At the r2SCAN+rVV10 level, trigonal Cr₂ZrO₈ [#164] shows a formation energy of -2.29 eV/atom.
At the r²SCAN level, orthorhombic Mg₁₁Rh₄In₉ [#65] shows a formation energy of -0.31 eV/atom.
At the r2SCAN+rVV10 level, hexagonal Y₅Ga₃ [#193] shows a formation energy of -0.59 eV/atom.
According to r²SCAN, cubic Pu₃InN [#221] has a formation energy of -0.89 eV/atom.